{"compound": "HfSiC2", "space_group": "R3m", "system": "neutral Si vacancy, 28-site supercell, all Δμ = 0 relative to the elemental phases", "method": "r²SCAN", "remark": "doubtful", "energy of formation [eV]": 6.76}
{"compound": "Si4Ge3Sn", "space_group": "Pm", "system": "neutral Ge vacancy (site 1 of 3), biaxial ε_∥ = +0.75%, (100) plane in the ordered lattice's basis, cell size 32 atoms, μ_i at pure-element values", "method": "PBE", "energy of formation [eV]": 1.58}
{"compound": "Ba2ZrSnO6", "space_group": "P4/mmm", "system": "neutral Zr self-interstitial, 30-site supercell, all Δμ = 0 relative to the elemental phases", "method": "RPBE", "remark": "doubtful: it includes the strain energy of another functional's geometry", "energy of formation [eV]": 5.57}
{"compound": "InGa2Al3As6", "space_group": "P1", "system": "neutral In antisite on the Al site (site 3 of 3), 24-site supercell, all Δμ = 0 relative to the elemental phases", "method": "PBEsol", "energy of formation [eV]": 0.61}
{"compound": "GaGeTe", "space_group": "R-3m", "system": "neutral Cu interstitial, 24-atom cell, from the pure elements", "method": "MACE-MPA-0 (machine-learned potential)", "remark": "doubtful: it includes the strain energy of another functional's geometry", "energy of formation [eV]": 0.85}
{"compound": "LiGeNbO5", "space_group": "Pnma", "system": "neutral O vacancy (site 1 of 4), 32-site supercell, all Δμ = 0 relative to the elemental phases", "method": "PBE", "energy of formation [eV]": 3.19}
{"compound": "BaMnO3", "space_group": "P63mc", "system": "neutral Mn-on-Ba antisite, 30-atom cell, from the pure elements", "method": "PW91", "remark": "doubtful: it includes the strain energy of another functional's geometry", "energy of formation [eV]": 5.43}
{"compound": "NiCu2Al", "space_group": "F-43m", "system": "neutral Ni vacancy, 32-atom cell, from the pure elements", "method": "PBEsol", "energy of formation [eV]": 0.93}
{"compound": "Ge4Si3", "space_group": "Cm", "system": "neutral Ge vacancy (site 6 of 8), 42-atom supercell, Ge-rich conditions", "method": "PET-MAD-S 1.6 (machine-learned potential)", "energy of formation [eV]": 2.71}
{"compound": "Ge3SSeTe", "space_group": "P3m1", "system": "neutral Se vacancy, 24-site supercell, all Δμ = 0 relative to the elemental phases", "method": "PBEsol", "energy of formation [eV]": 2.16}
{"compound": "KYOS", "space_group": "Pmm2", "system": "neutral K vacancy, 32-site supercell, all Δμ = 0 relative to the elemental phases", "method": "vdW-DF-cx", "remark": "doubtful: it includes the strain energy of another functional's geometry", "energy of formation [eV]": 2.44}
{"compound": "NaLaZr2O6", "space_group": "Imm2", "system": "neutral La vacancy, 40-atom cell, from the pure elements", "method": "r²SCAN", "energy of formation [eV]": 12.82}
{"compound": "In2AlP2As", "space_group": "P3m1", "system": "neutral Al-on-As antisite, 24-atom cell, from the pure elements", "method": "PBEsol", "remark": "doubtful: it includes the strain energy of another functional's geometry", "energy of formation [eV]": 1.85}
{"compound": "Sb4Se3Te3", "space_group": "P-1", "system": "neutral Te vacancy (6-fold site), 30-site supercell, all Δμ = 0 relative to the elemental phases", "method": "r2SCAN+D3(BJ)", "remark": "doubtful: it includes the strain energy of another functional's geometry", "energy of formation [eV]": 1.51}
{"compound": "TaB", "space_group": "Fm-3m", "system": "neutral interstitial O, 32-atom supercell, Ta-rich conditions", "method": "PBEsol", "energy of formation [eV]": 1.30}
{"compound": "In4PAs3", "space_group": "Cmm2", "system": "neutral In self-interstitial, 32-site supercell, all Δμ = 0 relative to the elemental phases", "method": "r2SCAN+D3(BJ)", "remark": "doubtful: it includes the strain energy of another functional's geometry", "energy of formation [eV]": 2.46}